Simulation summary

crystal, symmetry, case, theory, zero-phonon energy for electron capture at a centre of charge 0 [eV], "lattice reorganization energy λ (e⁻ capture, initial q = 0) [eV]", avg. phonon energy (e⁻ capture at q = 0) [meV], classical electron capture barrier for charge state 0 [eV], "free-to-bound emission peak (radiative electron capture, initial q = 0) [eV]", free-to-bound emission linewidth at 300 K (electron capture in charge state 0) [eV]
SrC2O2N2, R3c, "N_O defect, Wyck. 18b, frac. coords. 0.14 0.43 0.81", r2SCAN with HSE06 band edges, 2.95, 1.19, 94, 0.65, 1.76, 0.81